triclinic CNS2F5 [P-1]
functional: HSE
theoretical electronic band gap: 4.45 eV

ZnAlPS [Pmn21]
functional: HSE
theoretical electronic band gap: 3.24 eV

tetragonal ZnAl2GeP4 [I-42m]
functional: HSE
theoretical electronic band gap: 2.05 eV

monoclinic Sc7Hf12TiMo4N24 [C2]
functional: r²SCAN
theoretical electronic band gap: 0.00 eV

monoclinic Sb2O4(SO4) [P2/c]
functional: HSE
theoretical electronic band gap: 3.65 eV

orthorhombic magnesium zinc selenide (MgZn4Se5) [Pmn2_1]
functional: r²SCAN
theoretical electronic band gap: 1.95 eV

trigonal Mg9W12(OH)2S24Cl16 [P3]
functional: HSE
theoretical electronic band gap: 2.38 eV

monoclinic iron chromium nitride (FeCr7N8) [P2/m]
functional: HSE
theoretical electronic band gap: 1.55 eV

orthorhombic Mg4N2S [Pnma]
functional: HSE
theoretical electronic band gap: 3.10 eV

LiHg2AlO4 [Pc]
functional: HSE
theoretical electronic band gap: 3.09 eV

rhombohedral nickel cobalt oxide (Ni10Co5O16) [R-3m]
functional: r2SCAN+U
theoretical electronic band gap: 1.80 eV

monoclinic CaAlSiN3 [Cc]
functional: HSE
theoretical electronic band gap: 4.74 eV
observed: CaAlSiN3 (orthorhombic, Cmc21): band gap 4.91 eV

K4Li2Ba3Mg3H18 [P-3m1]
functional: DD-RSH-CAM with spin-orbit coupling
theoretical electronic band gap: 3.99 eV

tetragonal cerium thorium oxide (CeThO4) [I4_1/amd]
functional: HSE
theoretical electronic band gap: 3.60 eV

orthorhombic silver tantalum molybdenum sulfide (AgTaMo2S6) [Cmcm]
functional: r2SCAN+rVV10
theoretical electronic band gap: 0.63 eV

Y9Rh4Pd23 [P4/mmm]
functional: r²SCAN
theoretical electronic band gap: 0.00 eV

triclinic Ag8In8AsTe7S7At [P1]
functional: HSEsol
theoretical electronic band gap: 0.99 eV

rhombohedral Ba2Sr2ZnTiSb2O12 [R-3]
functional: HSE
theoretical electronic band gap: 4.19 eV

Pr2MgNiO6 [P21/c]
functional: r²SCAN
remark: 4f levels left out
theoretical electronic band gap: 1.75 eV

cubic cobalt ruthenium silicide (CoRu15Si16) [Fm-3m]
functional: r²SCAN
theoretical electronic band gap: 0.00 eV

monoclinic potassium iron tungsten oxide (K6FeW2O12) [C2/m]
functional: r2SCANh
theoretical electronic band gap: 3.25 eV

orthorhombic Sc12Co2OsSi2Sb [Immm]
functional: r²SCAN
theoretical electronic band gap: 0.07 eV

cubic magnesium selenide (MgSe) [Pm-3n]
functional: HSE
theoretical electronic band gap: 3.36 eV
observed: MgSe (zinc blende, F-43m): band gap 4.05 eV (300 K)

face-centered cubic Co
functional: r²SCAN
theoretical electronic band gap: 0.00 eV
observed: band gap 0 eV (A1, metallic, no gap)

tetragonal Na2Ba3HgPo2Te2 [P4/nmm]
functional: G0W0 with spin-orbit coupling
theoretical electronic band gap: 1.53 eV

triclinic Al15Sn8SbO32 [P1]
functional: r2SCANh
theoretical electronic band gap: 3.74 eV

cubic ThPd3 intermetallic [Pm-3m]
functional: r²SCAN
theoretical electronic band gap: 0.00 eV

triclinic Al17O21N3 [P1]
functional: HSE
theoretical electronic band gap: 5.87 eV

CuAl3As2Se2 [P-4m2]
functional: DD-r2SCANH with spin-orbit coupling
theoretical electronic band gap: 2.15 eV

orthorhombic beryllium gallium tin arsenide (BeGa2SnAs4) [Pmn2_1]
functional: HSE
theoretical electronic band gap: 1.27 eV

triclinic Bi8AuSc7(BO3)16 [P-1]
functional: r2SCANh
theoretical electronic band gap: 2.84 eV

trigonal aluminum niobium oxide (Al4Nb3O14) [P3]
functional: HSE
theoretical electronic band gap: 1.30 eV